Formula, Symmetry, Case, Method, Remark, Result
"hydrogenated amorphous silicon, with 10% H (modelled as H12Si108)", -, "one CO molecule, at one cell's bottleneck, in a ring of 11 Si atoms, centred 1.27 Å from the nearest atom of the undisturbed glass, closest contact C to H 2.22 Å", PBE0-D3(BJ) on r2SCAN+rVV10 geometries, "not checked against measurements; a learned potential made the glass; for the intact gas, which may also react with the glass; the gas is partly an ion, which semilocal DFT favours", "permeation energy barrier ΔE_perm (top of the easiest pathway through the glass, with the free gas as zero) 2.14 eV; bottleneck energy of the easiest diffusion path through the glass, relative to the most stable site 1.99 eV"
unsupported 5-cation-layer ZrO2 (110) slab cleaved from the monoclinic P21/c phase, -, adsorbate-free, r2SCAN+rVV10, the same calculation in HSE06 missed its lab check; the k-mesh can miss a band edge, bulk-referenced ionization potential on the side with the higher vacuum level 6.17 eV; ionisation energy from the bulk band edge (face with the lower vacuum level) 6.14 eV
amorphous SiO2 surface with an OH density of 4.1 nm⁻², -, "(cyclopentadienyl)indium adsorbed on a full inhibitor layer of (dimethylamino)trimethylsilane (bound by SiMe3(NMe2) + H* → SiC3H9* + C2H7N; 2.8 per nm²), simulation cell cross-section 1.45 nm²", r2SCAN+rVV10, one patch of a glass that a learned potential made; the slab has a lower form, "d(H_ads–O_surf), shortest 2.38 Å; In height of the precursor above the pristine layer's top heavy atom 1.4 Å; net Bader charge of the adsorbed molecule 0.03 e"
CH3* on Al/Ni-terminated NiAl(110), -, -, RPBE//rev-vdW-DF2, the same calculation in rev-vdW-DF2 missed its lab check on binding energies, "ΔG of adsorption at 200 °C and a pressure of 10 Pa, harmonic adsorbate model 0.11 eV; ΔG of adsorption at 300 °C and a pressure of 10 Pa, harmonic adsorbate model 0.36 eV; ΔG of adsorption at 400 °C and a pressure of 10 Pa, harmonic adsorbate model 0.60 eV"
ZnInGaO4, R3m, "Si on Zn's site, ordered model, charge +2, no free-carrier scattering, 1e20 defects/cm³", PBEsol (partly with r2SCAN force constants) + T-matrix and Boltzmann transport, "the same calculation in r2SCAN missed its lab check on dopants that give free carriers; the defect's scattering is probably a little low; the real, disordered material conducts heat much less well", average defect scattering rate of 0.5 THz phonons from the force-constant difference alone 0.11 ns⁻¹; average defect scattering rate of 1 THz phonons from the force-constant difference alone 2.2 ns⁻¹; average defect scattering rate of 1.5 THz phonons from the force-constant difference alone 18 ns⁻¹; average defect scattering rate of 2 THz phonons from the force-constant difference alone 130 ns⁻¹; average defect scattering rate of 3 THz phonons from the force-constant difference alone 48 ns⁻¹; average defect scattering rate of 4 THz phonons from the force-constant difference alone 88 ns⁻¹
In-Zn-O in the amorphous phase (In:Zn at. ratio 2:1), -, "O atom (bonded to 1 In and 3 Zn; 3.23 Å from the defect) at an O vacancy (charge 0; the missing O was bonded to 2 In and 2 Zn; nearest metals In at 1.7 Å, Zn at 2.2 Å, In at 2.4 Å, Zn at 2.6 Å and Zn at 3.3 Å)", r2SCAN, not checked against measurements; a learned potential made the glass; with the core hole its sign may differ, "initial-state O 1s core-level shift (CLS) from the mean O binding energy in the defect-free film 0.01 eV; initial-state contribution to the O 1s binding energy shift, referenced to the same atom with no defect present -0.16 eV"
gas-phase dissociation BMe2(NMe3)⁺ → BMe2⁺ + NMe3, -, -, ωB97M-V//ωB97X-D3(BJ), not checked against measurements, dissociation energy (T = 0 K) 2.80 eV
SiH2 adsorbed on the Si-terminated TiSi(210) surface (b < c < a), -, -, optB88-vdW//rev-vdW-DF2, the same calculation in rev-vdW-DF2 missed its lab check, formation energy relative to SiH4(g) and H2(g) -0.53 eV
a-Al2O3 with surface OH (rearranged structure) after OH → F exchange at 3.6 sites/nm², -, "reaction OH(surface) + HF(g) → F(surface) + H2O(g), 1.11 nm^2 surface supercell", HSE06//r2SCAN+rVV10, "not checked against measurements; a rebuilt layer, which a real surface needn't reach; one patch of a glass that a learned potential made", "average reaction energy from zero to this coverage -0.55 eV; coverage-averaged reaction energy, 1.8 nm⁻² → this coverage -0.58 eV"
"Cl-terminated Si(100)-(2×1), one Cl per surface dimer atom", -, "reaction Cl* + PH2(tBu) → PH(tBu)* + HCl (PH2(tBu) = (tert-butyl)phosphine), simulation cell cross-section 1.18 nm²", r2SCAN+rVV10, not checked against measurements, "E(adsorbed products) − E(separated reactants) 0.27 eV; reaction energy including product desorption, relative to the separated reactants 0.52 eV; energy cost of desorbing the volatile by-product 0.25 eV"
F_O defect in a-Ga-Zn-O (Ga/Zn = 2/1), -, "O site with O–Ga bonds of 1.87, 1.90 and 1.94 Å before defect formation, εF at the CBM, μ = ½E(F2) and ½E(O2)", HISS, a learned potential made the glass; not checked against measurements; one site in one model, formation energy of the defect in the +1 charge state 1.25 eV; formation energy of the defect in the -1 charge state 0.30 eV
Ta-site Sn in amorphous TaC, -, averaged over sites, RPBE on r2SCAN geometries, not checked against measurements; a learned potential made the glass; some hops don't start from their lowest state; other atoms move most in some hops; some hops end in hardly any well; only 2 sites gave a value; sites were chosen for an easy hop of the host's atom, migration barrier into a neighboring Ta vacancy 0.90 eV; relative activation energy for vacancy hopping vs Ta (barrier difference less binding) -1.38 eV
elementary step SiBrCH3* + * → SiCH3* + Br* on tetragonal MoSi2(112) with Si termination, -, -, rev-vdW-DF2, not checked against measurements; the surface itself rearranges, ΔE_rxn (species adsorbed separately) -0.31 eV
gaseous MoCpMe(CO)3, -, name: tricarbonyl(cyclopentadienyl)(methyl)molybdenum, binary-encounter-Bethe (BEB) theory on Hartree-Fock orbitals with an ωB97M-V threshold, not checked against measurements; Hartree-Fock's electronic state may differ from DFT's, maximum of the total ionization cross section σ_ion(E) for electron collisions 25.9 Å²; electron kinetic energy at the ionisation cross-section peak (E_peak) 81 eV
"amorphous multicomponent oxide with In, Ga and Zn cations in a mole ratio of 1:3:6", -, O atom (of those within 4 Å) whose 1s level changes most at an O vacancy (charge +2), HSE06 on r2SCAN geometries, such values missed their lab check; a learned potential made the glass; some sites aren't minima in HSE06; some sites include a lasting rearrangement of the glass, "absolute value of C_Q(¹⁷O), averaged over 17 sites 3.97 MHz; minimum magnitude of the ¹⁷O quadrupolar coupling constant C_Q over 17 sites 1.57 MHz; maximum absolute nuclear quadrupole coupling constant C_Q of oxygen-17 among 17 sites 6.48 MHz; 1σ width of the distribution of oxygen-17 quadrupolar coupling (C_Q) magnitudes over 17 sites 1.44 MHz; mean magnitude of the ¹⁷O quadrupolar coupling constant C_Q over the 3 sites coordinated by 2 Ga and 1 Zn 5.11 MHz; size of the quadrupole coupling C_Q of ¹⁷O (mean over the 3 sites where it's bonded to 1 In, 1 Ga and 1 Zn) 5.22 MHz"
(110) surface of molybdenum with a 2×1 superstructure of oxygen in threefold hollows at half-monolayer coverage, -, "N atom (bonded to 3 Si) of intact adsorbed trisilylamine, adsorption density 0.89 nm⁻²", r2SCAN ΔSCF on r2SCAN+rVV10 geometries, "not checked against measurements; at best metastable, as a reacted form is lower", "N 1s BE shift from N with 3 bonded Si neighbors in SiH3(NSi2H6) vapor (WF of the adsorbate-free surface added) -0.66 eV; initial-state N 1s binding energy shift (vs. N bound to 3 Si in gaseous SiH3(NSi2H6), work function of the adsorbate-free surface added) 1.25 eV; core-hole screening part of ΔEB(N 1s) relative to N coordinated by 3 Si in SiH3(NSi2H6)(g), with the adsorbate-free work function Φ added -1.91 eV"
amorphous Ta2O5 surface with an OH density of 4.7 nm⁻², -, "reaction O-H* + Ru(dmpd)2 → O-Ru(dmpd)* + Hdmpd (Ru(dmpd)2 = bis(2,4-dimethylpentadienyl)ruthenium), simulation cell cross-section 1.27 nm²", r2SCAN+rVV10, one patch of a glass that a learned potential made; the slab has a lower form, partial charge of the reacting O atom at the transition state from Bader analysis -1.23 e; partial charge of the reacting H atom at the transition state from Bader analysis 0.37 e; partial charge of the reacting Ru atom at the transition state from Bader analysis 0.81 e
"H_i near the SiO2/Si0.75Ge0.25(110) interface, Si0.75Ge0.25 strained to Si", -, "0.6 Å into the Si0.75Ge0.25 from interface 2, bonded to 1 O at charge +1, bonded to 1 Si at charge -1", HISS, one site in one model; a metastable level in HSE06; its depth differs with its charge; the same calculation in HSE06 missed its lab check, +1/0 CTL relative to the Si0.75Ge0.25 VBM 1.10 eV
Al7BN8, Cm, "Na substituting for B (Na_B), ordered compound, μi set to the pure elements", rev-vdW-DF2 with HSE06 band edges, not converged with the cell's size; not checked against measurements, formation energy with the Fermi level at midgap 1.83 eV; defect charge state q (EF at midgap) -2 e
adsorbed BHCl2 on Cu(111), -, -, rev-vdW-DF2, -, ΔE_ZPE upon adsorption -0.01 eV; q_Bader(ads) -0.44 e; work function change upon adsorption at one adsorbate per 0.9 nm² -0.02 eV; upper end of the adsorbate's harmonic vibrational spectrum 2129 cm⁻¹
Mo(NH)Cl2* dissociation to Mo(NH)Cl* and Cl* on the Mo/N termination of β-Mo2N(001), -, -, rev-vdW-DF2, -, Mo-Cl bond length in the transition state (breaking bond) 2.84 Å; magnitude of the TS imaginary frequency with the slab atoms held fixed 24 cm⁻¹; net QTAIM charge on the adsorbate in the transition state -1.07 e; zero-point energy correction to the forward activation energy -0.01 eV
splitting of Si(OSiH3)3-SiH3 (a cluster standing in for silicon buried under its native oxide film) at its Si-Si bond by OH⁻ dissolved in water, -, "3 additional explicit H₂O, etchant at 1 mol L⁻¹, associative reaction path", ωB97M-V/C-PCM//B3LYP-D4, this method missed its lab check, "G(reactant complex) − G(separated reactants) at 25 °C 48.0 kJ/mol; Gibbs energy of activation for TS1 measured from the separated reactants (Si-O formation and H transfer, 25 °C) 43.2 kJ/mol; ΔG of the first intermediate (adduct) vs. separated reactants at 25 °C -2.9 kJ/mol; Gibbs energy change from the separated reactants to transition state 2 (Si–Si bond scission) at 25 °C 20.9 kJ/mol; G(INT2) − G(separated reactants) at 25 °C (bond broken, new group on the center) -20.1 kJ/mol; free energy of the product complex with respect to the isolated reactants at 25 °C -130.0 kJ/mol"
β-silicon nitride, -, "Ge-vacancy pair (Ge_Si–Va_N), 3-coordinate N site, mean N–Si bond length 1.73 Å, spin-only moments 0 μB (charge +1) and 1 μB (charge 0), charge +1 in a higher-lying local minimum", r2SCAN, "such barriers missed their lab check, and real ones can be far lower", "activation barrier for capture of an electron at charge +1, Marcus model 1.16 eV; classical hole capture barrier at charge 0 from the configuration coordinate diagram 0.32 eV; Marcus barrier for valence-band hole capture by the 0 charge state 0.25 eV"
bare TiN(100) surface, -, "reaction [C6H6N]* + WCl5 → Cl* + [C6H6N]WCl4 at a full inhibitor layer of aniline (bound by aniline → C6H6N* + ½ H2; 4.5 per nm²), cell footprint 1.78 nm², gas pressure set to 10 Pa", transition-state theory on r2SCAN+rVV10, "not checked against measurements; an inhibitor lifts off the surface, over an unknown barrier; from a constrained structure, not a true saddle; in the adsorbed product the ligand only bridges to the surface; with estimated vibrations", log10 of the reverse rate constant in s⁻¹ at 400 °C 11.9